Calculated properties

crystal & symmetry & system & theory & remark & result \\
\hline
InHf2GeTe2 & P63/mmc, hexagonal & face: (0 0 1) & r2SCAN+rVV10 & - & share of the equilibrium shape on its main form of face 50 %; flatness of the equilibrium shape 2.19; elongation of the equilibrium shape 1; formation energy of a 5 nm particle -0.557 eV per atom; share of the equilibrium shape on {0001} 50 % \\
Na4Ga3Ge3O12(OH) & Cc, monoclinic & - & r²SCAN & - & net magnetic moment 0.00 μB/atom \\
Ba2P7Br(001) & P21/m, monoclinic & - & r²SCAN & - & ionization energy 4.61 eV \\
ZnAl26As26Te & F-43m, cubic & - & r2SCANh & - & density 3.80 g/cm³ \\
In7HfV7O28(CO4) & Cm, monoclinic & - & r2SCANh & - & formation energy -2.27 eV/atom \\
ScRe3Al8 & P6/mmm, hexagonal & - & r²SCAN & - & density 7.44 g/cm³; energy above competing phases 247 meV/atom; cohesive energy 4.78 eV/atom; states at Fermi level 0.38 per eV per atom \\
K2TiN2 & Ibam, orthorhombic & - & r²SCAN & - & formation energy -0.86 eV/atom \\
Ca2YAl3Hf2O12 & I41/acd, tetragonal & - & HSE & - & calculated band gap 6.45 eV \\
HfPt5Al & P4/mmm & - & r²SCAN & - & volume 16.2 Å³/atom \\
Bi5HfO7(NO3)4F & P1, triclinic & - & optB86b-vdW & - & volume 12.7 Å³/atom \\
LiCuZn2Ga2Si6S6 & C2/m, monoclinic & - & r2SCAN+rVV10 & - & volume 19.6 Å³/atom \\
NaAs4S6Br & C2/m, monoclinic & - & HSE06+D3 & - & net magnetic moment 0.00 μB/atom \\
TlIn11Th2(BO3)14(0001) & R-3, rhombohedral & - & r²SCAN & - & surface energy 0.89 J/m2 \\
TaGaAs(20-3) & C2/m, monoclinic & - & r²SCAN & - & work function 4.64 eV \\
HfW3N6 & P63/mcm, hexagonal & - & r²SCAN & - & density 11.47 g/cm³; energy above competing phases 73 meV/atom; cohesive energy 6.74 eV/atom; states at Fermi level 0.14 per eV per atom \\
SrY6TcSi8O28 & P1, triclinic & - & r²SCAN & the magnetic order is undecided & net magnetic moment 0.07 μB/atom \\
SnAs2O7 & P212121, orthorhombic & - & r²SCAN & - & net magnetic moment 0.00 μB/atom \\
Bi2SeS2(100) & Pnma, orthorhombic & - & r2SCAN+rVV10 & - & surface energy 0.29 J/m2 \\
LaTi3Bi4 & Fmmm, orthorhombic & - & r2SCAN+rVV10, with faces that a learned potential relaxed and DFT didn't & - & formation energy of a 5 nm particle, from slabs that a learned potential relaxed and DFT didn't -0.387 eV per atom \\
Ni3AuN & Pm-3m, cubic & - & r²SCAN & - & shear modulus 71 GPa; Young's modulus 192 GPa \\
ZnBe2S3 & Cmc21, orthorhombic & - & r²SCAN & - & formation energy -1.13 eV/atom \\
Ca3AlAs3 & Pnma & - & DD-RSH-CAM with spin-orbit coupling & - & calculated band gap 1.35 eV \\
C14 ZrAl2 & P63/mmc & - & r²SCAN & - & bulk modulus 122 GPa \\
Zr2O3Se & P4/nmm & ion: O, by: vacancy, directions: 1 & r2SCAN+rVV10 (on a learned potential's structures, which DFT didn't relax again where its forces were small, with any size correction from that potential's own relaxations) & - & migration barrier for O by vacancies along the easiest path 0.28 eV \\
Zn2Sb(BO3)3 & C2/c, monoclinic & - & DD-r2SCANH with spin-orbit coupling & - & calculated band gap 5.85 eV \\
Ti3PtAu2BN2 & P-3m1, trigonal & - & r²SCAN & - & net magnetic moment 0.00 μB/atom \\
NbTe2Br2(001) & C2/m, monoclinic & - & r2SCAN+D4 & - & ionization energy 4.97 eV \\
LiSi6N4 & P1, triclinic & - & r²SCAN & - & volume 12.9 Å³/atom \\
Ca3Mg2As3 & P63/mcm, hexagonal & - & r2SCAN+rVV10 & the magnetic order is undecided & net magnetic moment 0.11 μB/atom \\
BaLuCdPSe2 & Cmcm & - & r2SCAN+rVV10 & - & net magnetic moment 0.00 μB/atom \\
ScHf2ZrC2N2 & R-3m, rhombohedral & - & r²SCAN & - & formation energy -1.60 eV/atom \\
Sr5W3O14 & Aea2, orthorhombic & - & r²SCAN & - & formation energy -2.88 eV/atom \\